Q: What does r²SCAN give for an O atom (bonded to 3 In; 3.41 Å from the defect) at interstitial H (charge -1; as H on metal; nearest metals In at 1.8 Å, In at 1.9 Å, In at 3.0 Å, In at 3.4 Å and Zn at 3.7 Å) in amorphous In-Zn oxide (In:Zn = 2:1) (remark: such values missed their lab check; a learned potential made the glass; usually not the lowest form at this charge; includes a lasting rearrangement of the glass)?
A: The C_Q (e²qQ/h) of ¹⁷O is 6.17 MHz and the asymmetry parameter of the nuclear quadrupole interaction is 0.31.

Task: estimate the HSE06 at r2SCAN's lattice result for the C–vacancy complex (C_As–V_As) in B3 AlAs (Cs geometry, charge q = +2) (remark: the structure may be metastable in r2SCAN).
Answer: C–Al separation averaged over 3 neighbours of the defect's carbon atom (64-site supercell, single-k-point sampling) 1.999 Å

Task: estimate the r2SCAN ΔSCF on r2SCAN+rVV10 geometries result for a Ti atom (in C8H19O3Ti; bonded to 3 O, and to 2 O of the surface) of the adsorbed product of the step O-Ti(OtBu)3* + H2O → O-Ti(OH)(OtBu)2* + tBuOH (earlier: Ti(OtBu)4 binds at O-H and loses OtBu as tBuOH) on hydroxylated anatase TiO2(001), with 4.7 terminal OH per nm² (coverage 0.78 per nm²) (remark: its lab check passed, but had no case like this; the real surface's full reconstruction is left out; its calibration, in a metal, may not carry over; the product may have lower forms; less sure for a transition metal in a compound).
Answer: binding energy Eb of the titanium 2p3/2 level with respect to the vacuum level of the surface without adsorbates (calibrated to one measured line) 462.91 eV

Task: estimate the r2SCAN+rVV10 result for the band of the bend of CH bonded to two C and Co (the 6th highest in wavenumber of 6 such; 5 modes per cell) at the reacting site after the step CoCp(CO)2 → Co(C5H5)(CO)* + CO* on uncovered (110) face of molybdenum (1.1 nm² surface cell) (remark: not checked against measurements; the product may have lower forms).
Answer: IIR per cell (E ⊥ surface) 36 km/mol

Task: estimate the transition-state theory on HSE06-D3(BJ)//r2SCAN+rVV10 with a CCSD(T) cluster correction result for the etch step (*O)2SiF2 + HF(g) + MeOH(g) → (*O)SiF3 + *OH + CH3OH(g) (HF breaking the Si-O back bond, with MeOH as the proton's relay) on α-quartz SiO2(0001) surface with 9.7 geminal OH groups per nm² (cell area 1.44 nm²) (remark: r2SCAN+rVV10 missed its lab check on barriers; a higher saddle may lie on the way; a lower path may exist; this method's largest rise lies between other states).
Answer: decadic logarithm of the barrier-crossing rate constant in s⁻¹ from the adsorbed state at 25 °C -18.2, decadic logarithm of the barrier-crossing rate constant in s⁻¹ from the adsorbed state at 250 °C -5.5 and decadic logarithm of the barrier-crossing rate constant in s⁻¹ from the adsorbed state at 600 °C 1.2

Q: What does r2SCAN+rVV10 on rescaled rev-vdW-DF2 geometries give for subsurface interstitial F under the Al-terminated γ-TiAl(110) surface (indices of the four-atom cell, the most weakly bound atom of an adsorbed layer of 10.2 F atoms/nm² (7 per cell), with the others left on the surface, most stable site up to 2.15 Å deep) (remark: the same calculation in rev-vdW-DF2 missed its lab check on pure metals; the slab may have a lower magnetic state; metastable, as a structure with another adatom moved lies lower)?
A: The energy relative to adsorbed F is 2.40 eV.

Q: What does r2SCAN on r2SCAN+rVV10 geometries give for a surface O atom (bonded to Ga and In; 2.8 Å below the adsorbate-free surface's top heavy atom) beside the adsorbed product of the step O-H* + O-AlMe(OiPr)* → (O)2Al(OiPr)* + CH4 (earlier: AlMe2(OiPr) monomer binds at O-H and loses Me as CH4) on amorphous InGaZnO4 surface with OH at an areal density of 6.9 nm⁻² (0.86 nm⁻² coverage) (remark: one small patch, and a learned potential made the glass; the surface is metastable, as it has a lower form; the product may have lower forms)?
A: The Bader charge on O in the ground state is -1.24 e and the q_Bader(O) with the core hole (hole charge included) is -0.78 e.

Task: estimate the PBEsol on r2SCAN geometries result for a Ge-on-Ta substitution (Ge_Ta) in Ta5N6 (P6_3/mcm, hexagonal) (lowest-energy inequivalent site) (remark: not checked against measurements).
Answer: dissolution energy of Ge with elemental bulk Ge and Ta as reference states 3.58 eV

Q: What does PBEsol on r2SCAN geometries give for Nb migration by the vacancy mechanism in ZrSi2 (Cmcm) (on Zr's site, paired with a vacancy of Zr, axes c < a < b, rich limits set by the pure elements or spontaneous vacancies, ignoring other compounds) (remark: the same calculation in r2SCAN missed its lab check; diffusion in real samples may be far faster)?
A: The Q with thermal equilibrium vacancies (Zr-rich limit) is 8.97 eV and the Q with thermal equilibrium vacancies (Si-rich limit) is 6.69 eV.

Task: estimate the harmonic transition-state theory on rev-vdW-DF2 result for the surface reaction HI_ad → H_ad + I_ad on Ru(0001) in the presence of 11.8 preadsorbed O per nm² (supercell area of 1.02 nm²) (remark: this method missed its lab check on clean surfaces' barriers; the saddle is mainly another motion than the bond's breaking).
Answer: log10 of the forward rate constant in s⁻¹ at 200 °C 11.2, log10 of the forward rate constant in s⁻¹ at 300 °C 11.5, log10 of the forward rate constant in s⁻¹ at 400 °C 11.8 and base-10 logarithm of the per-site reverse rate constant in s⁻¹ at 300 °C and unit coverages 5.5

Q: What does r2SCAN on HSE06 geometries give for a Fe-on-Ge substitution (Fe_Ge) in argutite (GeO2) (charge 0, spin 1, about D2h symmetry, nucleus: O with 3 Ge at 1.87 to 1.93 Å, 4.31 Å from the atom with the most spin, mean of 2 alike)?
A: The ¹⁷O quadrupole coupling constant is 8.04 MHz and the atomic spin population (Voronoi partitioning) is -0.002 electrons.

Task: estimate the harmonic transition-state theory on RPBE//rev-vdW-DF2 result for adsorbed Cu(acac)2 → adsorbed Cu(CH3C(O)CHC(CH2)O)(acac) + adsorbed H on Al-terminated θ-CuAl2(001) pre-covered by C2H5 at 5.5 nm⁻² (1.83 nm² cell, acac: acetylacetonate) (remark: the surface itself rearranges; the layer rearranges into a higher form than its reference, and a lower one may exist; an adsorbed state may be short-lived; it may split as it lands; may be too fast, as any rise to the separated fragments isn't counted; the reactant is unbound in this method, so this means little).
Answer: log10 of the forward rate constant in s⁻¹ at 200 °C 2.3, log10 of the forward rate constant in s⁻¹ at 300 °C 4.2 and log10 of the forward rate constant in s⁻¹ at 400 °C 5.5

Task: estimate the r2SCAN+rVV10 result for HBr adsorbed on fluorinated hexagonal La2O3(0001), with 15.0 F per nm² (coverage 0.83 per nm², intact) (remark: one of several forms of this termination; the surface is metastable, as it has a lower form; at best metastable, as a reacted form is lower in r2SCAN+rVV10).
Answer: adsorption-induced deformation energy of the surface 0.04 eV, adsorbate distortion energy 0.00 eV, interaction energy of the deformed adsorbate and surface -0.43 eV, dispersion component of the adsorption energy from the nonlocal correlation functional -0.12 eV, zero-point energy change upon adsorption (ΔZPE) 0.04 eV and highest normal-mode wavenumber of the adsorbate in the harmonic approximation 2453 1/cm

Task: estimate the HSE06 on r2SCAN+rVV10 geometries result for cation-codoped polar orthorhombic ZrO2 containing Ge (6.25% of cation sites) and Sn (6.25% of cation sites) (zero stress, single Zr28Ge2Sn2O64 SQS cell, homogeneous polarization switching with polar and spacer layers interchanged).
Answer: computed band-gap energy (at the transition state) 5.5 eV

Q: What does HSE06-D3(BJ) on r2SCAN+rVV10 geometries give for a bilayer of MoSiGeN4 (N-Si-N-Mo-N-Ge-N from the bottom) on WSi2N4 in AbBcBbA BcCaCcB stacking (sites lettered from the bottom, anions in capitals, strained to a common lattice) (remark: not checked against measurements)?
A: The electrostatic potential step Δφ across the slab (vacuum above minus below) is -442.8 mV.

Task: estimate the ωB97M-V/SMD//B3LYP-D4 result for the aqueous MoO2(OH)-OMoO2OH + HF reaction (Mo–O cleavage, MoO3 cluster model) (3 additional explicit H₂O, etchant at 1 mol L⁻¹, path starting with binding of the new group at the metal center) (remark: this method missed its lab check; includes the metal's uptake of water; the metal may hold too few waters; forms with a further bridge, which can be much lower, were left out).
Answer: ΔE_elec of the reactant complex vs. separated reactants -63.6 kJ/mol, E_elec rel. to isolated reactants (TS1, Mo-F formation/H transfer) -46.3 kJ/mol, electronic energy of the second transition state (Mo–O bond breaking with hydrogen transfer) with respect to the isolated reactants -51.3 kJ/mol and electronic energy change from the isolated reactants to the product complex -72.3 kJ/mol

Task: estimate the HSE result for C-site O complexed with H in the vicinity of the interface between SiO2 and basal-plane 4H-SiC (4.2 Å deep in 4H-SiC, interface 1, Si-face (0001) 4H-SiC/SiO2) (remark: one site in one model; this method missed its lab check).
Answer: Fermi contact coupling of 29Si at the atom carrying the most spin, charge state +2 -361.3 MHz

Task: estimate the r²SCAN result for Bi migration by the vacancy mechanism in TiAl3 (I4/mmm) (on Al's site, paired with a vacancy of Al) (remark: not checked against measurements; an upper bound; activation energies built on it missed their lab check).
Answer: migration energy in the (001) plane 1.13 eV, upper bound on the 3D migration barrier 1.85 eV and highest saddle-point energy for solute jumps, relative to the most stable solute–vacancy pair 0.65 eV

Task: estimate the ωB97X-D3(BJ) result for gaseous VCl3(OSiMe3) (name: trichloro(trimethylsiloxo)vanadium).
Answer: max. bond angle Cl-V-O 118 deg

Q: What does rev-vdW-DF2 give for CO-precovered (7.8 nm⁻²), Si-terminated NiSi2(111) with adsorbed SiH3Cl (supercell area of 1.15 nm²) (remark: the surface itself rearranges; the layer rearranges into a lower form than its reference; an adsorbed state may be short-lived; the layer has a lower arrangement that the search missed; the layer is metastable)?
A: The longest silicon-hydrogen bond length in the adsorbate is 1.49 Å and the intramolecular Si–Cl bond length of the adsorbed species is 2.08 Å.

Q: What does RPBE give for an adsorbed W monomer on compressively strained Ag(111) (1.5%, biaxial) (remark: the same calculation in r2SCAN+rVV10 missed its lab check on metal adatoms)?
A: The adsorption energy relative to the free atom (negative = bound) is -1.791 eV.

Task: estimate the PBEsol on HSE06 geometries result for the Zr–Zr complex (Zr_Al–Zr_Al) in sapphire (Al2O3) (charge -1, spin 1/2, about Ci symmetry, nucleus: Al with 6 O at 1.74 to 2.05 Å, 3.33 Å from the atom with the most spin, mean of 2 alike) (remark: the isotropic part lacks core polarization).
Answer: ²⁷Al isotropic hyperfine coupling constant 20.0 MHz and ²⁷Al anisotropic hyperfine constant b (A∥ = a + 2b) 1.09 MHz

Task: estimate the ωB97M-V with measured sublimation enthalpies result for the reaction Pt(CH3)2(CO)2(g) + HCOOH(g) → Pt(s) + CO2(g) + 2 CO(g) + 2 CH4(g) (remark: this method missed its lab check).
Answer: ΔrH(298 K) -1.90 eV

Q: What does PBEsol on r2SCAN geometries give for an Ti atom inserted into amorphous Ni55W45 (largest interstitial voids as initial sites, relaxed, arithmetic mean over sites) (remark: not checked against measurements; a learned potential made the glass)?
A: The E_sol vs. bulk Ti is -0.60 eV and the solution energy at the saddle point of the lowest-barrier hop, relative to bulk Ti is 2.04 eV.

Task: estimate the B3LYP-D4/C-PCM result for TS2 for H3O⁺-promoted hydrolytic cleavage of the Ge–O bond of Ge(SiH3)3–OH, a cluster model of SiGe, in water (3 further explicit waters, etchant at 1 mol/L, associative path; at this point: Ge-O breaks and H transfer).
Answer: interatomic distance r(Ge-O) for the bond to the departing group 2.731 Å and imaginary frequency (absolute value) 478 1/cm

Q: What does r2SCAN+rVV10 give for the reaction NH3 → NH2* + H* (dissociative adsorption) on unpassivated Ta(110) surface (1.23 nm² supercell) (remark: not checked against measurements)?
A: The ΔE_ads before reaction (negative if bound) is -1.24 eV and the E(product) − E(separated reactants) is -2.78 eV.

Q: What does r2SCAN on r2SCAN+rVV10 geometries give for a surface F atom (bonded to Hf, and to Al of the adsorbate; 0.4 Å below the adsorbate-free surface's top heavy atom) beside reacted AlHMe2 (split into CH3Al (on F) and CH4 (with no bond to the surface)) on fluorinated (-111) face of monoclinic-phase HfO2 carrying 18.3 fluorine atoms per square nanometer (0.76 nm⁻² coverage) (remark: the surface is metastable, as it has a lower form; other products may be lower; less sure, as electrons probably drifted into a level that the hole pulls down)?
A: The q_Bader(F) with the core hole (hole charge included) is -0.04 e.

Task: estimate the GGA-PBEsol result for P migration along the coincidence-lattice interface of Rh(111) with Si-terminated 3C-SiC(111) (commensurate 4:3 interface supercell, rotated 30°, SiC strained 0.7%/0.7%) (remark: the same calculation in r2SCAN missed its lab check; an idealized interface).
Answer: Ea along [-101], with any defect formation energy included 1.84 eV, Ea along [1-21], with any defect formation energy included 1.84 eV, activation energy difference relative to bulk diffusion, along the easiest direction -0.67 eV and difference between grain-boundary and bulk activation energies plus segregation energy (lowest-barrier direction) -1.07 eV

Task: estimate the HSE result for the V_Ga-H complex near the interface of Al2O3 on As-terminated In0.5Ga0.5As(001) (distance from interface 1 5.4 Å, within In0.5Ga0.5As, upper (001) face ending in As and adjoining Al2O3) (remark: one site in one model; a metastable level; includes a wider rearrangement of the stack; this method missed its lab check).
Answer: +2/+1 trap level above the In0.5Ga0.5As valence band edge 0.19 eV, +1/0 trap level above the In0.5Ga0.5As valence band edge 0.13 eV and 0/-1 trap level above the In0.5Ga0.5As valence band edge 0.30 eV

Task: estimate the r²SCAN result for chlorine trapped by the aluminum vacancy in Ta2AlC (P6_3/mmc, hexagonal) (Cl in 3-fold Ta coordination).
Answer: smallest ħω of the three localized Cl modes in a rigid host lattice 35 meV, intermediate ħω of the three localized Cl modes in a rigid host lattice 35 meV and vibrational quantum hν of Cl in a rigid host (stiffest of three modes) 40 meV

Q: What does rev-vdW-DF2 give for Ga in place of one N atom in the top plane of the N-terminated ε-TaN(10-11) surface (Ga relaxes off the site) (remark: metastable, as the impurity lies lower away from the site)?
A: The height h of Ga above the top atoms of the bare surface is 1.15 Å, the deviation of the gallium atom from the regular lattice position is 1.18 Å, the closest gallium–tantalum contact distance is 2.66 Å, the closest gallium–nitrogen contact distance is 3.17 Å, the Bader charge on Ga is -0.33 e and the largest shift in a host atom's position is 0.11 Å.

Task: estimate the HSE result for a •N≡Ga3 dangling bond with an added H, near the interface of Si3N4 on polar-face GaN (1.1 Å into the GaN from its (000-1) nitrogen-face interface with Si3N4 (interface 2)) (remark: one site in one model; a lower structure may be missing; not checked against measurements).
Answer: energy change upon passivation, with atoms supplied by or released as H2 molecules and the Fermi energy at the center of the GaN bandgap (negative when exothermic) -2.40 eV